crystal  space group  case  method  workfunction [eV]
ordered Hf0.5Zr0.5N  No. 123  (110) slab, 9.1-Å-thick slab  DFT (PBE)  2.23
TiTa2Ge2Si4  No. 21  (001) slab, 13.4-Å-thick slab  DFT (PBE)  4.20